Crystal & Case & Theory & Remark & Result \\
\hline
TiN(111), with a full layer of NH in the places of the next N & reaction N-H* + MoOCl4 → N-MoOCl3* + HCl, 0.93 nm² cell & r2SCAN+rVV10 & - & length of the new Mo-N bond in the product 2.22 Å \\
amorphous SiO2 with 4.1 OH per nm² & reaction O-H* + TiI4 → O-TiI3* + HI at a full inhibitor layer of (dimethylamino)trimethylsilane (bound by SiMe3(NMe2) + H* → SiC3H9* + C2H7N; 2.8 per nm²), less one molecule per cell,, 1.45 nm² cell, gas at 10 Pa & transition-state theory on ωB97M-V//r2SCAN+rVV10 & not checked against measurements; one patch of a glass that a learned potential made; the slab has a lower form; with estimated vibrations & log10 of the net rate per site in s⁻¹, ignoring competing reactions (250 °C) -2.4; log10 of the net rate per site in s⁻¹, ignoring competing reactions (400 °C) -2.1; log10 of the net rate per site in s⁻¹, ignoring competing reactions (550 °C) -1.8 \\
(2×1) oxygen-covered W(110) surface (½ ML in threefold sites) & reaction Ru(tmm)(CO)3 → C7H5O3Ru* + H* (by C-H scission, on the surface's metal atoms; Ru(tmm)(CO)3 = tricarbonyl(trimethylenemethane)ruthenium), 10 Pa gas pressure, 1.13 nm² cell & transition-state theory on optB88-vdW//r2SCAN+rVV10 & r2SCAN+rVV10 missed its lab check on sticking probabilities; a lower, reacted state exists; a structure isn't fully relaxed; the saddle may be that of another motion & log10 of the reverse rate constant in s⁻¹ (250 °C) 2.8; log10 of the reaction probability per collision (250 °C) -6.2 \\
Cu(111) (clean surface) & HfCl4 adsorbed on a full inhibitor layer of benzoic acid (bound by PhCOOH → C7H5O2* + ½ H2; 5.4 per nm²), 1.48 nm² surface unit cell & r2SCAN+rVV10 & - & shortest distance from the molecule's Cl to an inhibitor's H 2.89 Å; height of the precursor's Hf above the undisturbed layer's top heavy atom 3.4 Å; net Bader charge of the adsorbed molecule 0.01 e \\
OH-terminated amorphous Al$_{2}$O$_{3}$ (7.2 OH nm⁻²) & reaction Mo(CO)6 → Mo(CO)5* + CO at a full inhibitor layer of trimethoxy(phenyl)silane (bound by SiPh(OMe)3 + H* → SiC8H11O2* + CH4O; 1.8 per nm²), less one molecule per cell,, 10 Pa gas pressure, 1.11 nm² cell & transition-state theory on rev-vdW-DF2//r2SCAN+rVV10 & not checked against measurements; one patch of a glass that a learned potential made; the slab has a lower form; with estimated vibrations & Arrhenius activation energy of the reaction from the adsorbed state (250 °C) 1.26 eV; log10 of the rate constant of the reaction from the adsorbed state in s⁻¹ (250 °C) 0.9; log10 of the reverse rate constant in s⁻¹ (250 °C) 8.0; log10 of the reaction probability per collision (250 °C) -10.6 \\
Ru(0001) (clean surface) & reaction HfCl4 → HfCl3* + Cl* at a full inhibitor layer of (dimethylamino)dimethyl(3,3,3-trifluoropropyl)silane (bound by SiMe2(C2H4CF3)(NMe2) → SiC7H15NF3* + ½ H2; 1.9 per nm²), less one molecule per cell,, 10 Pa gas pressure, 1.57 nm² cell & transition-state theory on r2SCAN+rVV10 & not checked against measurements; an unconfirmed saddle; the inhibitors move aside, over an unknown barrier; with estimated vibrations & Arrhenius activation energy of the reaction from the adsorbed state (250 °C) 0.46 eV; log10 of the prefactor of the reaction from the adsorbed state in s⁻¹ (250 °C) 13.1; log10 of the rate constant of the reaction from the adsorbed state in s⁻¹ (250 °C) 8.7; log10 of the reverse rate constant in s⁻¹ (250 °C) 8.9; log10 of the forward rate per site in s⁻¹, ignoring the reverse reaction (250 °C) 4.1 \\
bare a-HfO$_{2}$ & reaction Ru(tmm)(CO)3 → RuC7H6O3* (in which its C bonds to the surface's O; Ru(tmm)(CO)3 = tricarbonyl(trimethylenemethane)ruthenium), 1.19 nm² surface unit cell & optB88-vdW//r2SCAN+rVV10 & not checked against measurements; one patch of a glass that a learned potential made & reaction energy (from the separated reactants to the adsorbed products) -1.23 eV \\
hydroxylated m-ZrO$_{2}$(-111) with 4.5 nm⁻² bridging OH, after O-H* + MoO$_{2}$Br$_{2}$ → O-MoO$_{2}$Br* + HBr & reaction MoO2Br* + H2 → MoHO2* + HBr, 1.33 nm² surface unit cell & rev-vdW-DF2//r2SCAN+rVV10 & not checked against measurements; the adsorbed and transition states count from slightly different forms of the surface; the reference surface relaxed to a lower form & activation barrier (from the adsorbed state) 1.67 eV \\
β-Si3N4(0001) with 6.0 OH and 6.0 NH per nm², carrying the product of O-H* + Ru(EtCp)(dmpd) → O-Ru(EtCp)* + Hdmpd & reaction Ru(EtCp)* + H2 → RuH* + EtCpH, 1.50 nm² cell & r2SCAN+rVV10 & not checked against measurements; a structure isn't fully relaxed; the reference surface relaxed to a lower form; the slab has a lower form & reaction energy (from the separated reactants to the separated products) 3.66 eV; desorption energy of the gaseous product 3.56 eV \\